Calculated properties

Calculations on Cd2Sn4Zn2O7N [P1] (far pair) with B3LYP (remark: doubtful: it includes the strain energy of another functional's geometry) yield a pair interaction energy (negative = attractive) of 0.500 eV.

With revPBE0, we obtain for tetragonal Mg11MnB4N12 [I4/mmm, #139] (middle dopant pair) (remark: doubtful: it includes the strain energy of another functional's geometry) a pair interaction energy (negative = attractive) of 0.078 eV.

With PBEsol, we obtain for Cd5CuZnSTe6 [P1] (close pair) (remark: doubtful: a label or description may not fit the structure that was computed) a pair interaction energy (negative = attractive) of -0.140 eV.

Calculations on monoclinic Mg5Pt20Zn13Sn2 [C2/m, #12] (middle dopant pair) with BEEF-vdW (remark: doubtful: it includes the strain energy of another functional's geometry) yield a pair interaction energy (negative = attractive) of 0.004 eV.